crystal & space group & expt. & functional & magnetic moment [μ_B/atom] \\
\hline
μ-Fe$_6$Ta$_7$ & - & - & r2SCAN & 0.0 \\
NiP$_2$Rb$_2$ & Cmcm, No. 63 & - & r2SCAN+rVV10 & 0.0 \\
Mn4Fe3Al & Immm & - & r2SCAN & 0.0 \\
Ca2MgPd2 & Immm & - & r2SCAN & 0.0 \\
CaPtGe2 & Immm & - & r2SCAN & 0.0 \\
tetragonal spinel manganese orthotitanate & - & Mn2TiO4 (β, Fd-3m): saturation moment per atom = 0.071 μB & r2SCAN+U & 0.0 \\
TiNbB2 & Amm2 & - & r2SCAN & 0.0 \\
Al$_4$CdSSb$_4$ & Cm, No. 8 & - & r2SCAN+rVV10 & 0.0 \\